Formula & Symmetry & Method & Remark & Total magnetic moment per atom [μ_B/atom] \\
\hline
CsRb2BiF6 & Pmmm & HSE06 & - & 0.00 \\
Pb2(BO3)(IO3) & P3 & r2SCAN+rVV10 & - & 0.00 \\
BeSiF6 & Imm2 & r2SCAN & - & 0.00 \\
Li4MgSeS2 & I-4m2 & HSE06 & - & 0.00 \\
Th$_2$In & P6$_3$/mmc & r2SCAN & the magnetic order is undecided & 0.14 \\
MgAl$_3$Te$_4$I & R3m & r2SCAN+rVV10 & - & 0.00 \\
CaHgCd & P-6m2 & r2SCAN & - & 0.00 \\
Ca$_4$Ir$_7$As$_6$ & Im-3m & r2SCAN & - & 0.00 \\
CuBC$_4$N$_4$ & P-43m & r2SCAN+rVV10 & - & 0.00 \\
TlBiF$_6$ & R-3 & r2SCAN & - & 0.00 \\
La$_3$NiCl$_3$ & Pm-3m & r2SCAN+rVV10 & - & 0.00 \\
CsCaP & P4/nmm & r2SCAN+rVV10 & - & 0.00 \\
RhPtGa$_2$ & P2$_1$ & r2SCAN & - & 0.00 \\
ScNb$_2$B$_4$C & R-3m & r2SCAN & - & 0.00 \\
TaTcSb & F-43m & r2SCAN & - & 0.00 \\
LiLaAl4Ge2 & R-3m & PBEsol & - & 0.00 \\